First-principles data

one Sn atom on free-standing monolayer h-BN with a single B vacancy; HSE06+rVV10 on r2SCAN+rVV10 geometries (remark: the same calculation in r2SCAN+rVV10 missed its lab check; the path didn't fully converge); transition-state energy for penetration relative to the free atom: -4.12 eV; E_TS for penetration vs. adatom on the pristine sheet: -3.59 eV
one Rh atom on free-standing pristine monolayer 1T-HfSe2; rev-vdW-DF2 on r2SCAN+rVV10 geometries (remark: the same calculation in r2SCAN+rVV10 missed its lab check; may not be converged); transition-state energy for penetration relative to the free atom: -3.27 eV
single niobium adatom on suspended monolayer MoSe₂ (1H polytype) without defects; HSE06+rVV10 on r2SCAN+rVV10 geometries (remark: the same calculation in r2SCAN+rVV10 missed its lab check); transition-state energy for penetration relative to the free atom: -1.55 eV
one K atom on a perfect, vacancy-free 1T-HfS₂ ML sheet (freestanding); rev-vdW-DF2 on r2SCAN+rVV10 geometries (remark: the same calculation in r2SCAN+rVV10 missed its lab check; may not be converged); transition-state energy for penetration relative to the free atom: 3.75 eV